Simulation summary

| formula | space group | method | remark | result | observed |
|---|---|---|---|---|---|
| carbon nitride imide (C2HN3) | - | DFT-PBEsol | - | V/N 5.7 Å3/atom | - |
| KLi2CuF5 | Amm2 | DFT (r2SCAN) | - | V/N 11.5 Å3/atom | - |
| InPS4 | I-4 | r²SCAN+rVV10 | - | density ρ 3.16 g/cm^3; energy above the convex hull of competing phases 1 meV/atom; E_coh 3.57 eV/atom | density = 3.177 g/cm³ (tetragonal, calculated from X-ray cell) |
| tellurium monoiodide | C2/m | hybrid DFT (HSE06) | - | computed energy band gap 0.95 eV | band gap = 0.78 eV (β, single crystal, thermal gap from conductivity, electrical conductivity vs temperature) |
| KZn(CO3)F | P-6 | r²SCAN, for one domain at 0 K | - | magnitude of d_33 along [001] 0.0 pC/N | - |
| KNaSO4 | P3 | DFT (r2SCAN) | without LO-TO splitting | ω_max(Γ) 1210 cm-1 | - |
| CaZn2P2 | P-3m1 | DD-r²SCANH with spin-orbit coupling | - | computed energy band gap 1.60 eV | - |
| Li2PbBi | Fm-3m | r²SCAN+rVV10 | - | heat of formation -0.36 eV/atom | - |